{"formula": "hexagonal RhCo", "sg": "P-6m2", "case": "(11-20) face, 7.9 Å film", "xc": "PBEsol", "mean distance to the nearest neighbour [Å]": 2.451, "distance between the film's outermost nuclei [Å]": 6.551, "shortest distance between two atoms [Å]": 2.383}
{"formula": "ferroelectric lithium metaniobate", "sg": "R3c", "case": "(11-20) face, 7.7 Å film", "xc": "PBEsol", "mean distance to the nearest neighbour [Å]": 1.878, "distance between the film's outermost nuclei [Å]": 7.937, "shortest distance between two atoms [Å]": 1.761}
{"formula": "Si2C3", "case": "(001) film, about 8 Å thick, with Sn for the outermost Si", "xc": "PBEsol", "mean distance to the nearest neighbour [Å]": 1.698, "height between the outermost atoms [Å]": 9.436, "distance from a replaced site to the nearest atom of the rest of the film [Å]": 2.702}
{"formula": "CuSiO3", "sg": "Pmma", "case": "sheet, 2 layers", "xc": "PBE+D3(BJ)", "remark": "not the ground state", "mean distance to the nearest neighbour [Å]": 1.701, "height between the outermost atoms [Å]": 10.71, "mean spacing of the layers [Å]": 4.955}
{"formula": "NaBiSe2", "sg": "Fd-3m", "case": "(001) surface, 15.1 Å film", "xc": "PBE", "mean distance to the nearest neighbour [Å]": 2.903, "distance between the film's outermost nuclei [Å]": 12.12, "shortest distance between two atoms [Å]": 2.759}
{"formula": "orthorhombic PdSeS", "sg": "Pca2_1", "case": "(100) face, 8.7 Å film", "xc": "PBEsol", "mean distance to the nearest neighbour [Å]": 2.267, "distance between the film's outermost nuclei [Å]": 7.446, "shortest distance between two atoms [Å]": 2.204}
{"formula": "tetragonal sodium lanthanum disulfide", "sg": "I4_1/amd", "case": "(110) face, 8.1 Å film", "xc": "PBEsol", "mean distance to the nearest neighbour [Å]": 2.739, "distance between the film's outermost nuclei [Å]": 6.094, "shortest distance between two atoms [Å]": 2.720}
{"formula": "trigonal PdTeSe", "sg": "P3m1", "case": "(11-20) face, 7.8 Å film", "xc": "PBEsol", "mean distance to the nearest neighbour [Å]": 2.552, "distance between the film's outermost nuclei [Å]": 6.168, "shortest distance between two atoms [Å]": 2.513}
{"formula": "silicon monoarsenide", "case": "two-dimensional crystal", "xc": "r2SCAN", "mean distance to the nearest neighbour [Å]": 2.357, "height between the outermost atoms [Å]": 4.795, "lattice constant a [Å]": 3.672, "lattice constant b [Å]": 21.20, "mean distance from Si to its 4 nearest neighbours [Å]": 2.373}
{"formula": "orthorhombic TaTiO4", "sg": "Cmmm", "case": "(010) face, 10.2 Å film", "xc": "PBE", "mean distance to the nearest neighbour [Å]": 1.967, "distance between the film's outermost nuclei [Å]": 9.438, "shortest distance between two atoms [Å]": 1.872}
{"formula": "tin monophosphide", "case": "(100)-oriented film, about 12 Å thick, with In for the outermost Sn", "xc": "PBEsol", "mean distance to the nearest neighbour [Å]": 2.600, "height between the outermost atoms [Å]": 9.622, "distance from a replaced site to the nearest atom of the rest of the film [Å]": 2.663}
{"formula": "Cu2SnS3", "sg": "Cc", "case": "(010) surface, 5.7 Å film", "xc": "PBEsol", "mean distance to the nearest neighbour [Å]": 2.269, "distance between the film's outermost nuclei [Å]": 4.162, "shortest distance between two atoms [Å]": 2.215}
{"formula": "CaF2-type cobalt disilicide", "case": "(111) face, 9.2 Å film", "xc": "PBEsol", "mean distance to the nearest neighbour [Å]": 2.285, "distance between the film's outermost nuclei [Å]": 7.509, "shortest distance between two atoms [Å]": 2.266}
{"formula": "CdHgZn2S4", "sg": "Cm", "case": "(010) surface, 9.9 Å film", "xc": "PBEsol", "mean distance to the nearest neighbour [Å]": 2.340, "distance between the film's outermost nuclei [Å]": 8.543, "shortest distance between two atoms [Å]": 2.243}
{"formula": "vanadium(IV) oxide", "case": "(100)-oriented film, about 11 Å thick, with S for the outermost O", "xc": "PBEsol", "mean distance to the nearest neighbour [Å]": 1.899, "height between the outermost atoms [Å]": 12.09, "distance from a replaced site to the nearest atom of the rest of the film [Å]": 2.247}
{"formula": "IrCoSi2", "sg": "P21", "case": "(001) surface, 9.2 Å film", "xc": "PBE", "mean distance to the nearest neighbour [Å]": 2.358, "distance between the film's outermost nuclei [Å]": 7.571, "shortest distance between two atoms [Å]": 2.299}